Simulation summary

When the neutral Si vacancy (VSi) (site 8 of 8) in SiGe in R3m (48-atom simulation cell, Si-rich chemical potentials) is calculated with HSE06 (remark: doubtful: it includes the strain energy of another functional's geometry), the formation energy is 3.28 eV. When a neutral Cu vacancy (site 1 of 4) in AgCu3In in P-1 (30-atom cell, from the pure elements) is calculated with rev-vdW-DF2 (remark: doubtful: it includes the strain energy of another functional's geometry), the formation energy is 0.51 eV. When the neutral Nb vacancy (VNb) (site 5 of 6) in Nb3Se5 in P1 (48-atom simulation cell, Nb-rich chemical potentials) is calculated with optB88-vdW (remark: doubtful: it includes the strain energy of another functional's geometry), the formation energy is 3.54 eV. We ran GAM on the neutral Si vacancy (VSi) (next to 4 Hf, 1 Si and 4 Ta) in Hf2Ta3Si4 in P21/c (relative to the pure elements, supercell of 36 atoms) (remark: doubtful: it includes the strain energy of another functional's geometry) and found that its formation energy is 4.00 eV. We ran N12 on a neutral W vacancy (site 1 of 2) in WMo in P4/nmm (32-atom cell, W-rich) (remark: doubtful: it includes the strain energy of another functional's geometry) and found that its formation energy is 3.58 eV. We ran r2SCAN on the neutral Ge vacancy (VGe) in Sn2GeSi5 in Cmm2 (relative to the pure elements, supercell of 32 atoms) and found that its formation energy is 2.42 eV. When neutral Sn on the In site (SnIn) in Au4Ag5InSn2 in P3m1 (relative to the pure elements, supercell of 48 atoms) is calculated with PET-OMAD-S (machine-learned potential), the formation energy is 0.17 eV. When the neutral O vacancy (VO) (site 3 of 3) in Sr2FeNbO6 in P21/c (relative to the pure elements, supercell of 40 atoms) is calculated with HSE06 (remark: not the ground state; doubtful: it includes the strain energy of another functional's geometry), the formation energy is 4.63 eV. When a neutral interstitial H atom (H_i) in La5Zn3 in P4/mmm (32-atom simulation cell, Zn-rich chemical potentials) is calculated with r2SCAN, the formation energy is -1.00 eV. We ran r2SCAN on neutral Sc on the Pt site (ScPt) in CaScPt2Ga2 in P-3m1 (relative to the pure elements, supercell of 36 atoms) and found that its formation energy is 2.59 eV. When neutral Ta on the Si site (TaSi) in TaSiC2 in R3m (relative to the pure elements, supercell of 28 atoms) is calculated with r2SCAN, the formation energy is -0.42 eV. We ran PET-OMAD-S (machine-learned potential) on the neutral Pt vacancy (VPt) in Pt2Pd5 in C2/m (28-atom simulation cell, Pd-rich chemical potentials) and found that its formation energy is 1.37 eV. When the neutral S vacancy (VS) (site 3 of 4) in Mg2Pb5S4Se3 in R3m (relative to the pure elements, supercell of 42 atoms) is calculated with PET-OMAD-S (machine-learned potential), the formation energy is 2.01 eV. When the neutral Si vacancy (VSi) (site 3 of 3) in WTiSi3C5 in P3m1 (relative to the pure elements, supercell of 40 atoms) is calculated with PET-OMat-S (machine-learned potential), the formation energy is 4.86 eV. We ran HSE06 on a neutral Pd vacancy in K2PdF4 in P4/mmm (28-atom cell, from the pure elements) (remark: doubtful: it includes the strain energy of another functional's geometry) and found that its formation energy is 5.57 eV. When the neutral vanadium vacancy (Vac_V) (6-fold site) in VTaC2 in P3 (relative to the pure elements, supercell of 36 atoms) is calculated with PET-MAD-S 1.6 (machine-learned potential), the formation energy is 6.97 eV. When a neutral Zn vacancy (12-fold site) in Mg7YZn5 in Cm (26-atom cell, from the pure elements) is calculated with PBEsol, the formation energy is 1.31 eV. When neutral Nb on the Ru site (NbRu) (next to 4 Al, 3 Nb and 1 Ti) in Ti2NbRu6Al3 in P-3m1 (relative to the pure elements, supercell of 36 atoms) is calculated with OFR2 (remark: doubtful: it includes the strain energy of another functional's geometry), the formation energy is 1.59 eV. We ran r2SCAN on a neutral N vacancy in Sc3ZnN in Imma (30-atom cell, from the pure elements) and found that its formation energy is 5.05 eV. When neutral Au on the La site (AuLa) in La2Rh3AuGa4 in P-4m2 (relative to the pure elements, supercell of 30 atoms) is calculated with r2SCAN, the formation energy is 3.30 eV. When the neutral Ni vacancy (VNi) in Ni4AuGa3 in P4/mmm (relative to the pure elements, supercell of 32 atoms) is calculated with HSE06 (remark: doubtful: it includes the strain energy of another functional's geometry), the formation energy is 0.51 eV. When neutral Sn on the Si site (SnSi) (site 1 of 3) in Sn4Si3Ge5 in P3m1 (relative to the pure elements, supercell of 36 atoms) is calculated with MS1 (remark: doubtful: it includes the strain energy of another functional's geometry), the formation energy is 0.10 eV. We ran HSE06 on the neutral Al vacancy (VAl) (site 1 of 5) in Ba2MgAl7 in P-4m2 (relative to the pure elements, supercell of 30 atoms) (remark: doubtful: it includes the strain energy of another functional's geometry) and found that its formation energy is 2.31 eV. We ran BLYP on neutral Mo on the Ta site (MoTa) (site 3 of 4) in Ta5MoN6 in P-6 (relative to the pure elements, supercell of 36 atoms) (remark: doubtful: it includes the strain energy of another functional's geometry) and found that its formation energy is 2.10 eV. When neutral Mn on the Cl site (MnCl) (site 2 of 2) in Na2PbMnCl6 in R3 (relative to the pure elements, supercell of 30 atoms) is calculated with PBEsol, the formation energy is 5.64 eV. When a neutral As vacancy in AsOF in P21 (36-atom cell, from the pure elements) is calculated with rVV10, the formation energy is 5.53 eV. We ran r2SCAN on the neutral S vacancy (VS) (site 2 of 3) in Sc8P3S4 in C2/m (relative to the pure elements, supercell of 30 atoms) and found that its formation energy is 5.27 eV. When neutral Au on the Bi site (AuBi) in Pd3AuBi2Sb6 in R-3 (relative to the pure elements, supercell of 48 atoms) is calculated with PBEsol, the formation energy is 0.80 eV. We ran PET-OMat-S (machine-learned potential) on neutral Si on the Ge site (SiGe) (site 5 of 12) in Ge3Si in Cm (64-atom simulation cell, Si-rich chemical potentials) and found that its formation energy is 0.06 eV. We ran vdW-DF2 on a neutral Sb vacancy (site 1 of 2) in Y4Sb3S in Cmmm (32-atom cell, from the pure elements) (remark: doubtful: it includes the strain energy of another functional's geometry) and found that its formation energy is 3.08 eV. We ran PET-OMAD-S (machine-learned potential) on a neutral Ca-on-Pd antisite (site 1 of 3) in Ca2Pd4Ga3Sb in P-4m2 (30-atom cell, from the pure elements) and found that its formation energy is 1.84 eV. We ran PET-MAD-S 1.6 (machine-learned potential) on the neutral Hf vacancy (VHf) in Hf3Zr3NiBi2 in P31m (relative to the pure elements, supercell of 27 atoms) and found that its formation energy is 2.75 eV.